When orthorhombic ZnAlPS in No. 26 is calculated with DFT-HSE06, the computed minimum direct band gap is 3.08 eV. We ran BEEF-vdW on hexagonal Sr3Ca3RhPd2 in No. 189 and found that its ΔH_f is -0.49 eV per atom. When tetragonal Cu6Al19Se32 in No. 81 is calculated with DFT-r2SCAN, the elastic shear modulus is 26 GPa and the elastic modulus is 66 GPa. When tetragonal PtGaSi(102) surface in No. 129 is calculated with DFT-r2SCAN, the E_surf is 1.23 J m-2. When rhombohedral BaTaReO3(PO4)2 in No. 146 is calculated with DFT-r2SCAN, the average volume per atom is 13.9 A^3/atom. We ran DFT-r2SCAN on K2NiCu4F2 in P4/nmm and found that its crystallographic density D_x is 5.20 g/cm3, its formation energy ΔE_cp relative to the most competing phases is 190 meV atom⁻¹, its E_coh per atom is 3.74 eV per atom and its DOS at E_F is 0.28 per eV per atom. When trigonal YTh5 in No. 164 is calculated with DFT (LDA), the compression modulus is 61 GPa. We ran DFT-r2SCAN on tetragonal NaLi2Sc6W9Mo4 in No. 123 (remark: the magnetic order is undecided) and found that its net spin moment is 0.13 μB per atom. We ran r2SCAN+rVV10 on monoclinic Mg2Cd5Zn2S9 in No. 5 and found that its net spin moment is 0.00 μB per atom. When hexagonal Sr2AgAsTe in No. 194 is calculated with r2SCAN+rVV10, the net spin moment is 0.00 μB per atom. We ran DFT-HSE06 on Zr2SnO5 in Pca21 and found that its computed band gap is 3.07 eV. We ran DFT-r2SCAN on orthorhombic Ac3AlTe6 in No. 18 and found that its elastic shear modulus is 22 GPa and its elastic modulus is 56 GPa.